PBE0-D3(BJ) gives the gas-phase reaction NbBr4 → NbBr3 + Br an interatomic distance from niobium to the bromine atom of the leaving ligand in the reactant of 2.410 Å, a total WMBO to the leaving ligand of 1.09, a k_rel (relaxed force constant) of the bond undergoing dissociation of 227 N/m, a total Bader charge of the departing ligand in the reactant complex of -0.48 e and a non-ZPE-corrected dissociation energy to fragments in their unrelaxed geometries of 384 kJ mol⁻¹.